rock salt lanthanum nitride
functional: GGA-PBE
lattice constant a: 5.305 Å
ρ: 6.803 g/cm³
mean distance to the closest neighbouring atom: 2.653 Å
average distance between N and its 6 nearest neighbours: 2.653 Å
experiment: a = 5.28 Å (rock-salt), density = 6.73 g/cm³

WGeSi in Cmcm, no. 63
functional: GGA-PBE
lattice constant a: 4.655 Å
lattice constant b: 8.075 Å
c lattice constant: 4.646 Å
ρ: 10.82 g/cm³
mean distance to the closest neighbouring atom: 2.651 Å
minimum interatomic distance: 2.651 Å

Ge3Si13 in R3m, Sb substituting for Ge (site 3 of 3), 1 in 6
functional: r²SCAN
lattice constant a: 7.792 Å
c lattice constant: 18.98 Å
average nearest-neighbor distance at the 4-coordinate dopant site: 2.571 Å
change in cell volume per atom: 1.188 %

Sc₂TeSe in P3m1, no. 156, I(Te) center (site 2 of 3), 1 in 9
functional: PBE+D3(BJ)
lattice constant a: 3.831 Å
c lattice constant: 22.54 Å
average nearest-neighbor distance at the 6-coordinate dopant site: 3.002 Å
change in cell volume per atom: 0.054 %

yttrium niobate in P2₁, no. 4, Sr(Y) center, 1 in 4
functional: GGA-PBEsol
lattice constant a: 5.188 Å
lattice constant b: 5.177 Å
c lattice constant: 5.407 Å
average nearest-neighbor distance at the 7-coordinate dopant site: 2.459 Å
change in cell volume per atom: 2.119 %

MnNiTi2O6 in R3
functional: GGA-PBE
lattice constant a: 5.096 Å
c lattice constant: 14.08 Å

Ge₄SSe₂Te in Pm, no. 6, Bi(Te) center, 1 in 4
functional: r²SCAN+rVV10
lattice constant a: 4.518 Å
lattice constant b: 3.831 Å
c lattice constant: 11.25 Å
average nearest-neighbor distance at the 3-coordinate dopant site: 2.797 Å
change in cell volume per atom: 0.265 %

InGaO3 in R3c
functional: GGA-PBEsol
lattice constant a: 5.257 Å
c lattice constant: 13.79 Å